Computed values

compound, symmetry, theory, density of states within about 0.4 eV of the Fermi level [states/eV per atom]
rhombohedral Cu1 In1 O6 Sn2, "R3, No. 146", SCAN, 0.125